First-principles data

Formula & Space group & Functional & Result \\
\hline
PrPtGa & Pnma & DFT-r2SCAN & field gradient Vzz (Ga) 5.58 ×10²¹ V/m²; field gradient's asymmetry (Ga) 0.27; quadrupole coupling size (Ga) 23.1 MHz; highest NQR line (Ga) 11.7 MHz \\
Sc$_{5}$Zn$_{2}$Sn & I4/mcm & DFT-r2SCAN & states at the Fermi level 0.46 per eV per atom \\